Simulation summary

| Formula | Space group | System | Method | Remark | Result |
|---|---|---|---|---|---|
| orthorhombic MgSc5Mn3Ni3 | No. 44 | - | MACE-MPA-0 (machine-learned potential) | - | V/N 17 A^3/atom |
| vanadium(III) chloride | - | two-dimensional (2D) nanosheet, in the unit cell of TiCl3 | HSEsol | - | net magnetization 0.5 μB/atom |
| monoclinic SbInO3 | No. 8 | - | LDA (VWN) | - | conduction-band effective mass 0.43 m0 |
| InGaAs2 | P4/mmm | - | DFT (PBEsol) | - | V/N 21 A^3/atom |
| Ta2Mo4C3 | Cm | - | DFT (r2SCAN) | - | DOS within ~0.2 eV of EF 0.412 states/eV per atom; energy relative to the C2/m ordering with 50% unlike pairs -4.357 meV atom⁻¹ |
| orthorhombic PtCoNi14 | No. 38 | - | optPBE-vdW | - | DOS within ~0.4 eV of EF 1.539 states/eV per atom; spin polarisation near the Fermi level -62.70 %; largest single-site spin moment (m_max) 1.696 Bohr magnetons |
| monoclinic C5H10F6N2O4S2 | No. 14 | - | r2SCAN-L | doubtful: it includes the strain energy of another functional's geometry | E_f -0.8 eV atom⁻¹ |
| trigonal BaLuO6I | No. 149 | - | SevenNet-0 (machine-learned potential) | - | c44 29.15 GPa; Poisson's ratio from the Hill-averaged bulk and shear moduli 0.307; polycrystalline P-wave velocity 4.362 km s⁻¹; speed of sound (shear waves, polycrystal) 2.300 km s⁻¹; elastic Debye temperature θD 298.1 K |
| orthorhombic MgHgS2 | No. 26 | - | DFT (LDA) | - | calculated band gap 1.0 eV |
| monoclinic Sr2MgCd3Sb2Bi2 | No. 8 | - | hybrid DFT (HSE06) | - | calculated band gap 0.6 eV |
| trigonal MgAl2SiO6 | No. 164 | - | B3PW91 | - | calculated smallest direct gap 3.552 eV; median of the optical transition energies 14.54 eV |
| cubic WNi7 | No. 225 | - | OFR2 | - | net magnetization 0.2 μB/atom |